anatase-type TiO2 with Te occupying 1 of the Ti sites in 8 formula units (stress-free, space group Cm, the ideal anatase cell's axes a ≤ b) was studied in PBEsol (remark: the same calculation in r2SCAN+rVV10 missed its lab check; functionals disagree on whether it's polar; the cell is polar, so this may be a frozen ferroelectric's response; the gap is narrow, which makes responses unsure), where its fraction of the a-axis ionic permittivity due to the soft mode equals 0.12, its ratio of the soft-mode dielectric strength to the ionic permittivity along b equals 0.14 and its fraction of the c-axis ionic permittivity due to the soft mode equals 0.13.